Calculated properties

According to r2SCAN+rVV10, a B atom (in BCl2; bonded to 2 Cl, and to O of the surface) of reacted BCl3 (split into BCl2 (on O) and Cl (on In)) on bare bixbyite In2O3(111) (coverage 0.56 per nm²) (remark: other products may be lower) has an interatomic distance between bonded B and Cl atoms of 1.76 Å, a B–O(surf) bond length of 1.35 Å and a height along the surface normal, measured from the adsorbate-free slab's topmost heavy atom of 1.5 Å.